tetragonal CuAuZnSiSe4 (I-4)
functional: BEEF-vdW
remark: doubtful: the gap is so narrow that the bands may be inverted
hole effective mass (harmonic mean over directions): 0.125 m_e

cubic Y2Sc6C (Fm-3m)
functional: SevenNet-0 (machine-learned potential)
E_f: -0.13 eV atom⁻¹

tetragonal BaPb2SrO4 (P4/mmm)
functional: GW (G0W0 from HSE06)
theoretical VBM–CBM gap: 0.71 eV

trigonal Li2SnF6 (P-31m)
functional: DD-RSH-CAM
theoretical minimum direct band gap: 12.39 eV

tetragonal Ag2Zr2Zn (I4/mmm)
functional: r2SCAN meta-GGA
ρ × λ parallel to the c axis: 14.29 10⁻¹⁶ Ω m²

B19 WIr (Pmma), -1.5% biaxial strain parallel to (010)
functional: SevenNet-0 (machine-learned potential)
lowest optical phonon frequency at Γ (imaginary shown as negative): 68.62 cm-1

orthorhombic TiCu3 (Pmmn)
functional: PET-OMAD-S (machine-learned potential)
remark: without LO-TO splitting
ω_max(Γ): 268 cm-1

orthorhombic Zr2Ni2Sn (Cmmm)
functional: SevenNet-l3i5 (machine-learned potential)
remark: without LO-TO splitting
ω_max(Γ): 227 cm-1

rhombohedral InAlN2 (R3m), +1.5% biaxial strain parallel to (10-10)
functional: r2SCAN meta-GGA
volume per atom: 13.2 A^3/atom

tetragonal Rb2MgGeTe4 (I-42m)
functional: DFT-LDA
volume per atom: 32.7 A^3/atom

cubic LiAg3ZrSe4 (P-43m)
functional: SevenNet-l3i5+D3(BJ) (machine-learned potential)
B_0: 34 GPa

hexagonal CsLiSe (P-6m2)
functional: PBEsol+D3(BJ)
volume per atom: 28.2 A^3/atom